crystal & space group & case & measured & method & remark & result \\
\hline
Zr6CoSi2 & P31m & Zn substituting for Co, 1 in 6 & - & GGA-PBEsol & - & average DOS within approximately ±0.4 eV of the Fermi level 0.993 states/eV per atom \\
hexagonal LaPd$_{3}$In$_{2}$ & P6$_{3}$/mmc, hexagonal & neutral indium vacancy ($\mathrm{V_{In}}$), 36-atom cell, from the pure elements & - & r²SCAN & - & formation energy E$_{f}$ 2.0 eV \\
orthorhombic Sn$_{2}$PbTeO$_{4}$Br$_{2}$ & Amm2, orthorhombic & - & - & GGA-PBEsol & doubtful: the cell and its end members may not have kept one structure & excess enthalpy over a mechanical mixture of Amm2 Pb$_{3}$TeO$_{4}$Br$_{2}$ and Amm2 Sn$_{3}$TeO$_{4}$Br$_{2}$ 5.267 meV per atom \\
trigonal Ta$_{2}$VMoC$_{2}$ & P3m1, trigonal & neutral vanadium-on-molybdenum antisite defect, 24-atom cell & - & r²SCAN & - & average nearest-neighbor outward relaxation at the defect site -0.037 Å; largest displacement of a host atom 0.037 Å \\
orthorhombic Ba$_{5}$Ag$_{3}$ & Fmmm, orthorhombic & neutral interstitial helium atom ($\mathrm{He_{i}}$), 32-atom cell, Ba-rich & - & MACE-MPA-0 (machine-learned potential) & - & formation energy E$_{f}$ -0.1 eV \\
trigonal Pd$_{2}$SnSe$_{3}$ & P$\bar{3}$, trigonal & neutral palladium self-interstitial ($\mathrm{Pd_{i}}$), 36-atom cell & - & mBEEF & - & average DOS within approximately ±0.4 eV of the Fermi level 0.480 states/eV per atom \\
NbMo2Se6 & Cm & sheet, 1 layer & - & r2SCAN+D3(BJ) & - & work function Φ 5.5 eV \\
Cs2SrMnBr6 & P-3m1 & neutral Sr interstitial, 30-atom cell & - & DFT-LDA & - & total spin moment m$_{s}$ of the cell 13.07 Bohr magnetons; max. atomic spin moment m$_{s}$ 4.039 Bohr magnetons \\
CdSiAsP & I212121 & neutral As-on-P antisite, 32-atom cell, from the pure elements & - & r2SCAN+D3(BJ)+SOC & doubtful: it includes the strain energy of another functional's geometry & formation energy E$_{f}$ 0.1 eV \\
orthorhombic GdSn$_{2}$ & Cmcm, orthorhombic & (0 1 0) slab, 8.1 Å film & - & r²SCAN & - & magnetization M 2.4 μB/atom \\
monoclinic Ir$_{13}$AuRh$_{2}$ & Cm, monoclinic & close pair & - & r²SCAN & doubtful & E$_{int}$ of the pair (< 0 for attraction) -0.154 eV \\
GaAlBi2 & R3m & (11-20) surface, 9.0 Å film & - & HSE & - & computed bandgap 0.9 eV \\
TiV3In2C2 & P3m1 & neutral V vacancy (site 1 of 3), 32-atom cell & - & SCAN & - & average DOS within approximately ±0.4 eV of the Fermi level 0.572 states/eV per atom \\
Mg3CdZn3O7 & R3m & neutral Zn vacancy (site 3 of 3), 42-atom cell, from the pure elements & - & GAM & doubtful: it includes the strain energy of another functional's geometry & formation energy E$_{f}$ 5.4 eV \\
rhombohedral Ag$_{6}$InGa$_{8}$ & R$\bar{3}$, rhombohedral & neutral silver vacancy ($\mathrm{V_{Ag}}$), 30-atom cell & - & r²SCAN & - & average nearest-neighbor outward relaxation at the defect site -0.066 Å; largest displacement of a host atom 0.275 Å \\
hexagonal Nb$_{6}$CuP$_{2}$ & P$\bar{6}$2m, hexagonal & - & - & MACE-MPA-0 (machine-learned potential) & - & C$_{44}$ 85.31 GPa; Voigt-Reuss-Hill Poisson ratio ν$_{VRH}$ 0.356; longitudinal wave velocity of the polycrystalline aggregate 6.026 km s⁻¹; aggregate shear-wave velocity V$_{S}$ 2.852 km s⁻¹; Debye temperature (elastic) 380.6 K \\
trigonal Pb$_{2}$Hg$_{2}$SeS$_{3}$ & P3m1, trigonal & - & - & GGA-PBEsol & - & average volume per atom 27 Å3/atom \\
SrMgIn3 & I-4m2 & (100) surface, 4.7 Å film & - & r²SCAN & doubtful & work function Φ 3.4 eV \\
tetragonal Rh$_{3}$BSn & P4/mbm, tetragonal & - & - & BEEF-vdW & - & average DOS within approximately ±0.2 eV of the Fermi level 0.319 states/eV per atom \\
tetragonal Y$_{5}$AuCu$_{4}$ & P4/mmm, tetragonal & (1 1 0) slab, 9.8 Å film & - & GGA-PBEsol & - & computed bandgap 0.0 eV \\
orthorhombic W$_{4}$Mn$_{5}$Cr$_{3}$Ge$_{2}$Si$_{2}$ & Fmm2, orthorhombic & - & - & r²SCAN & - & Cr–neighbour distance averaged over the 14 closest atoms 2.704 Å \\
rhombohedral Mg$_{4}$Zn$_{3}$ & R$\bar{3}$, rhombohedral & substitutional lithium on the magnesium site ($\mathrm{Li_{Mg}}$) (next to 8 Mg and 6 Zn), 1 in 16 & - & PET-OMat-S (machine-learned potential) & - & substitution energy -0.5 eV \\
tetragonal La$_{2}$Pt$_{4}$GeSi$_{3}$ & P$\bar{4}$m2, tetragonal & neutral silicon vacancy ($\mathrm{V_{Si}}$) (5-fold site), 30-atom cell & - & GGA-PBEsol & - & average DOS within approximately ±0.4 eV of the Fermi level 0.534 states/eV per atom \\
Ti5AlPb2 & I4/mcm & (100) surface, 10.6 Å film & - & HSE & - & average DOS within approximately ±0.2 eV of the Fermi level 0.790 states/eV per atom \\
monoclinic SrLa$_{2}$SnO$_{6}$ & P2$_{1}$/c, monoclinic & (0 0 1) slab, 6.0 Å film & - & N12 & - & electron affinity (EA) 2.7 eV \\
cubic LiBa$_{2}$PtO$_{6}$ & Fm$\bar{3}$m, cubic & substitutional palladium on the platinum site ($\mathrm{Pd_{Pt}}$), 1 in 4 & - & r²SCAN & doubtful: two programs disagree under PBEsol & mean dopant-site bond length (CN = 6) 1.961 Å \\
Sr$_{6}$Sb$_{3}$O$_{2}$ & - & (101) slab, about 15 Å thick (on the ordered crystal's own axes), with C for the outermost O & - & vdW-DF2 & doubtful & work function Φ 3.0 eV \\
trigonal ordered AlAs$_{0.5}$Sb$_{0.5}$ & P3m1, trigonal & (11$\bar{2}$0) slab, 10.4 Å film & - & vdW-DF3-opt1 & doubtful: it includes the strain energy of another functional's geometry & γ$_{surf}$ 0.6 J/m² \\
rhombohedral zinc(II) oxide & R3m, rhombohedral & (11$\bar{2}$0) slab, 4.8 Å film & ZnO (P63mc): ionisation energy = 7.3 eV (n-type, photoelectric emission) & GGA-PBEsol & - & valence band maximum below the vacuum level 6.0 eV \\
stannite Cu$_{2}$ZnSiTe$_{4}$ & - & substitutional tin on the copper site ($\mathrm{Sn_{Cu}}$), 1 in 8 & - & TM & - & computed E$_{LUMO}$ − E$_{HOMO}$ 0.000 eV \\
TaW4Mo4 & I4/mmm & (100) surface, 18.9 Å film & - & HSE & - & work function Φ 4.1 eV \\
rhombohedral LuLaO$_{2}$ & R$\bar{3}$m, rhombohedral & neutral oxygen vacancy ($\mathrm{V_{O}}$), 28-atom cell & - & r2SCAN+D3(BJ)-ATM & - & average DOS within approximately ±0.4 eV of the Fermi level 0.248 states/eV per atom \\